Q: What does PBEsol give for the (110) surface of rock-salt SnSe (space group Fm-3m) (10.5 Å film)?
A: The mean distance to the nearest neighbour is 2.858 Å, the distance between the film's outermost nuclei is 8.153 Å and the shortest distance between two atoms is 2.826 Å.

Task: estimate the PBE result for the (11-20) surface of CaZn2As2 (space group P-3m1) (6.3 Å film).
Answer: mean distance to the nearest neighbour 2.590 Å, distance between the film's outermost nuclei 4.530 Å and shortest distance between two atoms 2.487 Å

Q: What does PBEsol give for monoclinic Al₂AsIn₂N₃ (010) (space group #8) (5.3 Å film)?
A: The mean distance to the nearest neighbour is 1.989 Å, the distance between the film's outermost nuclei is 4.694 Å and the shortest distance between two atoms is 1.779 Å.

Q: What does PBEsol give for monoclinic Ag₂Ni₃Sn₂ (001) (space group #12) (10.0 Å film)?
A: The mean distance to the nearest neighbour is 2.507 Å, the distance between the film's outermost nuclei is 8.216 Å and the shortest distance between two atoms is 2.408 Å.

Task: estimate the PBE+D3(BJ) result for an ultrathin sheet of rhombohedral In₂SSe (space group #160) (4 layers).
Answer: mean distance to the nearest neighbour 2.598 Å, height between the outermost atoms 29.78 Å and mean spacing of the layers 8.169 Å

Q: What does PBE give for the (110) surface of TiSnS4 (space group Imma) (10.2 Å film)?
A: The mean distance to the nearest neighbour is 2.396 Å, the distance between the film's outermost nuclei is 8.437 Å and the shortest distance between two atoms is 2.290 Å.

Q: What does PBEsol give for the (100) surface of Co6Pd (space group C2/m) (7.8 Å film)?
A: The mean distance to the nearest neighbour is 2.355 Å, the distance between the film's outermost nuclei is 7.169 Å and the shortest distance between two atoms is 2.265 Å.

Task: estimate the PBE result for rhombohedral AsGaInP (11-20) (space group #160) (10.3 Å film).
Answer: mean distance to the nearest neighbour 2.487 Å, distance between the film's outermost nuclei 9.284 Å and shortest distance between two atoms 2.372 Å

Q: What does PBEsol give for orthorhombic MoSi₄W (010) (space group #65) (15.6 Å film)?
A: The mean distance to the nearest neighbour is 2.559 Å, the distance between the film's outermost nuclei is 14.16 Å and the shortest distance between two atoms is 2.503 Å.

Q: What does PBEsol give for rhombohedral Al₂CTe (11-20) (space group #160) (5.4 Å film)?
A: The mean distance to the nearest neighbour is 2.091 Å, the distance between the film's outermost nuclei is 4.516 Å and the shortest distance between two atoms is 1.861 Å.

Task: estimate the r²SCAN result for tetragonal AuNiSn (001) (space group #139) (18.8 Å film).
Answer: mean distance to the nearest neighbour 2.669 Å, distance between the film's outermost nuclei 16.21 Å and shortest distance between two atoms 2.628 Å

Task: estimate the PBEsol result for the (001) surface of MoSi2-type Au2Al (space group I4/mmm) (17.5 Å film).
Answer: mean distance to the nearest neighbour 2.716 Å, distance between the film's outermost nuclei 15.88 Å and shortest distance between two atoms 2.675 Å

Q: What does PBE give for tetragonal As₂Pd₂Sr (100) (space group #129) (6.7 Å film)?
A: The mean distance to the nearest neighbour is 2.664 Å, the distance between the film's outermost nuclei is 4.889 Å and the shortest distance between two atoms is 2.473 Å.

Task: estimate the PBE result for the (001) surface of CoNiSi2 (space group P21) (13.4 Å film).
Answer: mean distance to the nearest neighbour 2.318 Å, distance between the film's outermost nuclei 11.96 Å and shortest distance between two atoms 2.283 Å

Task: estimate the PBE+D3(BJ) result for an ultrathin sheet of monoclinic S₂Se₂SnV (space group #6) (1 layer).
Answer: mean distance to the nearest neighbour 2.452 Å, height between the outermost atoms 2.992 Å, lattice constant a 3.458 Å and lattice constant b 6.475 Å

Q: What does PBE give for the (11-20) surface of ZnSiN2 (space group P3m1) (7.7 Å film)?
A: The mean distance to the nearest neighbour is 1.775 Å, the distance between the film's outermost nuclei is 6.743 Å and the shortest distance between two atoms is 1.642 Å.

Q: What does PBE give for monoclinic Ga₆TiW (010) (space group #12) (7.6 Å film)?
A: The mean distance to the nearest neighbour is 2.644 Å, the distance between the film's outermost nuclei is 6.110 Å and the shortest distance between two atoms is 2.584 Å.

Q: What does PBE+D3(BJ) give for an ultrathin sheet of rhombohedral AsCaTe₃ (space group #148) (1 layer)?
A: The mean distance to the nearest neighbour is 2.698 Å, the height between the outermost atoms is 3.875 Å and the lattice constant a is 7.289 Å.

Q: What does r²SCAN give for rhombohedral Ag₄Al (10-11) (space group #166) (7.5 Å film)?
A: The mean distance to the nearest neighbour is 2.736 Å, the distance between the film's outermost nuclei is 6.504 Å and the shortest distance between two atoms is 2.655 Å.

Task: estimate the PBEsol result for monoclinic Mo₂Nb₂W (001) (space group #12) (8.2 Å film).
Answer: mean distance to the nearest neighbour 2.615 Å, distance between the film's outermost nuclei 7.025 Å and shortest distance between two atoms 2.442 Å

Task: estimate the PBEsol result for tetragonal CsF₄Sc (100) (space group #119) (12.2 Å film).
Answer: mean distance to the nearest neighbour 2.095 Å, distance between the film's outermost nuclei 9.974 Å and shortest distance between two atoms 1.921 Å

Q: What does PBEsol give for hexagonal InY₂ (11-20) (space group #194) (5.3 Å film)?
A: The mean distance to the nearest neighbour is 3.176 Å, the distance between the film's outermost nuclei is 3.254 Å and the shortest distance between two atoms is 3.129 Å.

Task: estimate the PBE result for rhombohedral CuMn (11-20) (space group #166) (9.0 Å film) (remark: not the ground state).
Answer: mean distance to the nearest neighbour 2.555 Å, distance between the film's outermost nuclei 8.264 Å and shortest distance between two atoms 2.494 Å

Q: What does PBE give for orthorhombic C₂N₃Ti₅ (010) (space group #71) (4.3 Å film)?
A: The mean distance to the nearest neighbour is 2.069 Å, the distance between the film's outermost nuclei is 2.280 Å and the shortest distance between two atoms is 1.999 Å.

Task: estimate the PBEsol result for CaC2-type lutetium dicarbide (100) (3.5 Å film).
Answer: mean distance to the nearest neighbour 1.657 Å, distance between the film's outermost nuclei 2.045 Å and shortest distance between two atoms 1.306 Å

Q: What does PBE give for tetragonal GaInSe₂ (110) (space group #123) (8.6 Å film)?
A: The mean distance to the nearest neighbour is 2.837 Å, the distance between the film's outermost nuclei is 6.025 Å and the shortest distance between two atoms is 2.749 Å.

Task: estimate the PBE result for trigonal AlCTaTi (11-20) (space group #164) (6.2 Å film).
Answer: mean distance to the nearest neighbour 2.230 Å, distance between the film's outermost nuclei 4.618 Å and shortest distance between two atoms 1.987 Å

Task: estimate the PBE result for orthorhombic iron diselenide (010) (11.6 Å film) (remark: doubtful).
Answer: mean distance to the nearest neighbour 2.329 Å, distance between the film's outermost nuclei 10.29 Å and shortest distance between two atoms 2.253 Å

Q: What does PBE+D3(BJ) give for an ultrathin sheet of tetragonal CuO₂Sn (space group #99) (4 layers)?
A: The mean distance to the nearest neighbour is 2.030 Å, the height between the outermost atoms is 14.07 Å and the mean spacing of the layers is 4.181 Å.

Task: estimate the PBEsol result for dhcp aluminum (0001) (7.1 Å film).
Answer: mean distance to the nearest neighbour 2.824 Å, distance between the film's outermost nuclei 4.703 Å and shortest distance between two atoms 2.824 Å

Task: estimate the PBE+D3(BJ) result for an ultrathin sheet of tetragonal BrIO₂Sb₂ (space group #99) (1 layer).
Answer: mean distance to the nearest neighbour 2.584 Å, height between the outermost atoms 5.850 Å and lattice constant a 3.840 Å

Q: What does PBEsol give for wurtzite aluminum antimonide (10-10) (space group #186) (7.5 Å film)?
A: The mean distance to the nearest neighbour is 2.632 Å, the distance between the film's outermost nuclei is 5.616 Å and the shortest distance between two atoms is 2.593 Å.